First-principles data

rev-vdW-DF2 predicts that a bilayer of GaSe-type GaInS2 (S-Ga-In-S from the bottom) on SnSe2 sliding from AbC AccA to AbC BaaB stacking (stacking listed bottom to top, anions in uppercase, layers strained to a common in-plane lattice constant) (remark: not checked against measurements) has a lattice constant of 3.783 Å, a change in the electrostatic potential step (vacuum above minus below) of -58.9 mV and a switchable 2D polarization (half the magnitude of the change in the vertical dipole per area) of 0.261 pC/m.
r²SCAN+rVV10 predicts that a two-layer WSSe stack with atomic planes Se, W, S, S, W, Se from bottom to top, under interlayer sliding from AbA BcB into AbA CaC stacking (under 4 GPa of vertical compressive stress, atomic planes lettered upward, capitals mark anions) (remark: not checked against measurements) has a lattice constant (fixed at the lone layer's) of 3.237 Å, a magnitude of the electrostatic potential step across a lone WSSe layer on this lattice of 0.716 V, a change in the electrostatic potential step (vacuum above minus below) of 238.6 mV, a switchable 2D polarization (half the magnitude of the change in the vertical dipole per area) of 1.056 pC/m, a sliding barrier of 37.09 meV per unit cell and a sliding barrier per area of 4.088 meV/Å².
LDA gives a bilayer of α-In2Se3-type Ga2Te3 (fourfold side up) on α-In2Se3-type Ga2Te3 (fourfold side down) sliding from AbBcA BcAaB to AbBcA CaBbC stacking (stacking listed bottom to top, anions in uppercase) (remark: not checked against measurements; a layer's own planes slip at some shifts, so it may keep its form only by symmetry) a lattice constant (fixed at the lone layer's) of 4.038 Å.